- (100) slab of the tetragonal P42/nmc polymorph of ZrO₂ between short-circuited W(110) capacitor plates, 8 cation planes thick, clamped to the polar phase's lattice, pseudocubic indices, fourfold axis in the plane along the polar phase's long axis, bcc W strained to fit the film, abrupt single-domain model: r2SCAN+rVV10 (remark: not checked against measurements) relative energy (same capacitor with a polar film = 0) 45 meV per formula unit, part of the energy relative to the polar capacitor that comes from the two interfaces and the field 0.12 J/m²